Calculated properties

When Nb₂ReS₈Zr in P3m1 is calculated with LDA, the density of electronic states g(E) within roughly 0.4 eV on either side of the Fermi level is 0.590 states/eV per atom.